Simulation summary

YPdZnGe2 (space group I-4m2) by HSE06 hybrid DFT => bulk modulus 106 GPa
PbCaF4 (space group P4/mmm) by DFT (PBEsol) => lowest zone-centre optic mode frequency (negative when imaginary) 100.5 cm^-1, direction-averaged optical dielectric constant 2.894, lattice thermal conductivity (κ_xx + κ_yy + κ_zz)/3 at 300 K 2.186 W m⁻¹ K⁻¹, κ_ph(300 K) perpendicular to the c axis 2.373 W m⁻¹ K⁻¹, κ_L along the c axis at 300 K 1.812 W m⁻¹ K⁻¹, lattice thermal conductivity (κ_xx + κ_yy + κ_zz)/3 at 300 K with one isotope per element 2.187 W m⁻¹ K⁻¹